Calculated properties

We ran HSE06@PBE on a 2D sheet of BiSbS₂I₂ (Pmn2₁) (1 layer) and found that its electron affinity is 3.71 eV.
We ran DFT (LDA) on Br substituting for O (site 1 of 3) in SO3 (P21/c) (1 in 24) and found that its net spin moment of the cell is 1 μB and its largest spin moment on one atom is 0.180 μB.
When Gd2AgZn (P4/mmm) is calculated with N12, the magnetic moment is 3.41 μB/atom.
We ran DFT (r2SCAN) on N_C in YCoC (P4₂/mmc) (1 in 8) and found that its lattice constant a is 3.636 Å, its lattice constant c is 6.867 Å, its mean distance from the doped site to its 2 nearest neighbours is 1.837 Å and its change in volume per atom is -0.521 %.